Within r2SCAN+U, orthorhombic MgCrO₄ (space group Cmcm) is found to have a K0 of 72 GPa.

hexagonal Lu₃Th (space group P6₃/mmc) was studied in r²SCAN, where its K0 equals 47 GPa.

Within r²SCAN, V5Ru6Ge (space group P2/m) is found to have a K0 of 259 GPa.

Within r²SCAN, orthorhombic MoRu₂ (space group Cmcm) is found to have a K0 of 310 GPa.

Within r²SCAN, tetragonal Sr₄Ca₁₁VO₁₆ (space group I4/mmm) is found to have a K0 of 112 GPa.

tetragonal In₄As₃Se (space group I4̄2m) was studied in r2SCAN+rVV10, where its K0 equals 50 GPa.

rhombohedral Tl₄CaCl₆ (space group R3̄c) was studied in r2SCAN+rVV10, where its K0 equals 24 GPa.

tetragonal Cu₄Be (space group I4/mmm) was studied in r²SCAN, where its K0 equals 160 GPa.

Within r²SCAN, rhombohedral Co(ClO₄)₂ (space group R3̄) is found to have a K0 of 13 GPa.

Within r2SCAN+rVV10, LaCu2Al4Si (space group Pmm2) is found to have a K0 of 96 GPa.

hexagonal Zr₂Mn₃Os (space group P6₃/mmc) was studied in r²SCAN, where its K0 equals 129 GPa.

tetragonal Sc₁₆CrAl₄₇ (space group I4/mmm) was studied in r²SCAN, where its K0 equals 94 GPa.